DFT results

cubic KAsN2 [Fd-3m] was studied in HSE06, where its calculated Eg equals 1.96 eV.
monoclinic Zn4CuAg [C2/m] was studied in optB86b-vdW, where its electronic density of states near the Fermi level (within about 0.2 eV) equals 0.211 states/eV per atom.
Within r2SCAN, tetragonal Ga3Co2Fe [P4/mmm] (remark: doubtful: the average over energy may be far from the value at the Fermi level itself, and can even change the other way) is found to have an electronic density of states near the Fermi level (within about 0.2 eV) of 0.688 states/eV per atom.
tetragonal CoOs4Hf5 [P4/mmm] was studied in PBEsol, where its D_calc equals 17.29 g/cc, its mean nearest-neighbor separation equals 2.766 Å, its cell parameter a equals 3.218 Å, its lattice parameter c equals 15.88 Å and its mean first-shell distance ⟨R⟩ for the Os site equals 2.899 Å.
monoclinic In2Y7Se3 [C2/m] ((001) plane strained biaxially by +3%, remaining dimensions unchanged) was studied in r2SCAN, where its electronic density of states near the Fermi level (within about 0.4 eV) equals 0.788 states/eV per atom, its elastic strain energy equals 18.72 meV atom⁻¹ and its average in-plane stress (tensile positive) equals 3.484 GPa.
tetragonal Sc2Sr2O5 [P4/mmm] ([100] axis strained uniaxially by -3%) was studied in PBEsol (remark: doubtful), where its hole conductivity effective mass (directional harmonic mean) equals 1.138 mₑ.
monoclinic CoTi4Se8 [C2/m] was studied in r2SCAN, where its V/N equals 20.4 Å³ per atom.
rhombohedral NiCu2Ir5 [R-3m] was studied in PBEsol, where its D_calc equals 18.15 g/cc, its mean nearest-neighbor separation equals 2.520 Å, its cell parameter a equals 4.199 Å, its lattice parameter c equals 20.61 Å and its mean first-shell distance ⟨R⟩ for the Ir site equals 2.692 Å.